DFT results

formula  symmetry  functional  remark  result
TiNb₂Cr  P4/mmm  HSE06  doubtful: the cell is unstable against strain in DFT  VRH shear modulus G 52.52 GPa; aggregate Young's modulus Y (VRH) 142.7 GPa; elastic stiffness constant C11 326.0 GPa; elastic stiffness constant C12 94.51 GPa; elastic stiffness constant C13 112.7 GPa; elastic stiffness constant C33 236.7 GPa
TiTeSe₂S₂  P-1  rVV10  -  VRH shear modulus G 22.21 GPa; aggregate Young's modulus Y (VRH) 55.18 GPa; polycrystalline Poisson's ratio ν (Hill average) 0.242